First-principles data

bismuth nickel palladium oxide (Bi2NiPdO6) (space group P2_1/c) / r2SCAN+U / elastic constant (C46): 0.0 GPa
thallium samarium telluride (Tl9SmTe6) (space group I4/m) / r2SCAN+rVV10 / elastic constant (C16): 1.2 GPa
intermetallic Sr3Ca7 (space group C2/m) / DFT (r2SCAN) / elastic constant (C44): 13.5 GPa / elastic constant (C55): 4.4 GPa / elastic constant (C66): 12.7 GPa / elastic constant (C15): 3.6 GPa / elastic constant (C25): 0.1 GPa / elastic constant (C35): -4.0 GPa
Ca4Pt7Ge6 (space group Im-3m) / DFT (r2SCAN) / elastic constant (C11): 180 GPa / elastic constant (C12): 79.2 GPa / elastic constant (C44): 73.9 GPa
PdSi4P4 (space group P1) / DFT (r2SCAN) / elastic constant (C11): 156 GPa / elastic constant (C12): 56.5 GPa / elastic constant (C13): 73.6 GPa / elastic constant (C22): 211 GPa / elastic constant (C23): 48.7 GPa / elastic constant (C33): 158 GPa
Ti2TeS2 (space group P2_1/m) / DFT (r2SCAN) / elastic constant (C11): 73.3 GPa / elastic constant (C12): 23.0 GPa / elastic constant (C13): 25.9 GPa / elastic constant (C22): 118 GPa / elastic constant (C23): 34.1 GPa / elastic constant (C33): 96.7 GPa
C16H10Br12 (space group P-1) / r2SCAN+rVV10 / elastic constant (C11): 19.0 GPa / elastic constant (C12): 8.7 GPa / elastic constant (C13): 7.1 GPa / elastic constant (C22): 24.5 GPa / elastic constant (C23): 6.0 GPa / elastic constant (C33): 19.6 GPa
zirconium aluminum nitride (Zr4AlN2) (space group Cmcm) / DFT (r2SCAN) / elastic constant (C44): 88.8 GPa / elastic constant (C55): 120 GPa / elastic constant (C66): 143 GPa
neodymium palladium germanide (NdPdGe2) (space group Cmcm) / DFT (r2SCAN) / elastic constant (C11): 129 GPa / elastic constant (C12): 88.7 GPa / elastic constant (C13): 63.0 GPa / elastic constant (C22): 158 GPa / elastic constant (C23): 87.7 GPa / elastic constant (C33): 153 GPa
intermetallic Sc2CuAu (space group Fm-3m) / DFT (r2SCAN) / elastic constant (C11): 149 GPa / elastic constant (C12): 87.0 GPa / elastic constant (C44): 55.0 GPa
intermetallic ScIn (space group P4/mmm) / DFT (r2SCAN) / elastic constant (C11): 97.9 GPa / elastic constant (C12): 61.4 GPa / elastic constant (C13): 54.7 GPa / elastic constant (C33): 112 GPa / elastic constant (C44): 61.3 GPa / elastic constant (C66): 51.3 GPa
titanium selenide (Ti2Se3) (space group P2_1/m) / DFT (r2SCAN) / elastic constant (C46): 10.2 GPa